Compound, Space group, System, Functional, Result
RuTaAs, "F-43m, No. 216", (111)-plane biaxial strain: -1.5%, PET-OMat-S (machine-learned potential), strain-induced change in total energy 6.005 meV atom⁻¹; mean in-plane stress σ∥ (positive = tensile) -3.755 GPa
Zn3BeTe4, "P-43m, No. 215", "+3% (001) biaxial strain, out-of-plane dimension fixed", CAM-B3LYP, computed lowest direct band-gap energy E_dir 4.666 eV
RuInCsH6, "P312, No. 149", -, PBEsol, lowest zone-center optical phonon frequency (negative if imaginary) 36.55 cm^-1
TiZrHfTe6, "P3m1, No. 156", -, LDA (VWN), density of states N(E) averaged over approximately EF ± 0.2 eV 0.418 states/eV per atom